- a-Al₂O₃, zirconium-for-aluminum substitution, average over sites, Fermi level at the VBM, μ_Zr from ω-Zr and μ_Al from fcc Al: DFT-r2SCAN (remark: the same calculation in HSE06 failed its lab check; a learned potential made the glass) E_form for charge state +1 -2.56 eV, E_form for charge state 0 1.18 eV, E_form for charge state -1 5.28 eV
- a-ZnSnO₃, boron-for-zinc substitution, mean over sites, Fermi level at the valence band's top, against α-rhombohedral B and hcp Zn: DFT-r2SCAN (remark: the same calculation in HSE06 failed its lab check; a learned potential made the glass) E_form for charge state +1 -2.87 eV
- a-Ga₂O₃, tantalum-for-gallium substitution, average over sites, Fermi level at the valence band maximum, μ_Ta from bcc Ta and μ_Ga from alpha-Ga: DFT-r2SCAN (remark: the same calculation in HSE06 failed its lab check; a learned potential made the glass; only 3 of 6 sites gave a value) E_form for charge state +1 -3.11 eV
- a-TeO₂, interstitial chlorine, averaged over sites, E_F = E_VBM, relative to Cl₂ molecules: DFT-HSE06 (remark: this method failed its lab check; a learned potential made the glass; the carrier often lies away from the defect) E_form for charge state +1 -0.98 eV
- a-SnO₂, interstitial oxygen, averaged over sites, E_F = E_VBM, relative to O₂ molecules: DFT-HSE06 (remark: this method failed its lab check; a learned potential made the glass) E_form for charge state +1 -0.33 eV, E_form for charge state 0 1.14 eV, E_form for charge state -1 3.52 eV, E_form for charge state -2 5.08 eV
- a-SiO₂, interstitial oxygen, averaged over sites, E_F = E_VBM, relative to O₂ molecules: DFT-r2SCAN (remark: the same calculation in HSE06 failed its lab check; a learned potential made the glass) E_form for charge state +1 0.94 eV, E_form for charge state 0 1.13 eV, E_form for charge state -1 4.25 eV, E_form for charge state -2 7.93 eV
- a-Sc₂O₃, germanium-for-scandium substitution, mean across sites, Fermi energy at the valence band edge, with elemental germanium and hcp scandium as reference phases: DFT-r2SCAN (remark: the same calculation in HSE06 failed its lab check; a learned potential made the glass) E_form for charge state +1 3.07 eV, E_form for charge state 0 6.51 eV, E_form for charge state -1 8.69 eV
- a-La₂O₃, zirconium-for-lanthanum substitution, mean of the sampled sites, E_F = E_v, relative to dhcp La and ω-Zr: DFT-r2SCAN (remark: the same calculation in HSE06 failed its lab check; a learned potential made the glass) E_form for charge state +1 -2.77 eV, E_form for charge state 0 0.67 eV, E_form for charge state -1 4.11 eV